According to r²SCAN, Fe3Ir (P63/mmc) (+3% biaxial strain in the (0001) plane) has a strain component in the direction normal to (0001) of -1.651 %.

According to HSE06+D3, GaIn3Te2Se2 (R3m) (biaxially strained by +1.2% in the (0001) plane) has a strain component in the direction normal to (0001) of -1.384 %.

According to r²SCAN, NiCoGe2Si2 (R3m) (biaxially strained by +3% in the (0001) plane) has a strain component in the direction normal to (0001) of -2.118 %.

At the r²SCAN level, ScTe (P63/mmc) (biaxially strained by +1% in the (0001) plane) shows a strain component in the direction normal to (0001) of -1.041 %.

At the HSE06 level, Zn5Be2S7 (R3m) (biaxially strained by +2% in the (0001) plane) shows a strain component in the direction normal to (0001) of -1.050 %.

At the PBEsol level, Ba2LaSbO6 (R-3) (-0.5% biaxial strain in the (0001) plane) shows a strain component in the direction normal to (0001) of 0.546 %.

According to PBEsol, Co4NiGe2 (R-3m) (biaxially strained by +1.5% in the (0001) plane) has a strain component in the direction normal to (0001) of -0.881 %.

At the r²SCAN level, Zn3CdMg3O7 (R3m) (biaxially strained by +2.4% in the (0001) plane) shows a strain component in the direction normal to (0001) of -1.696 %.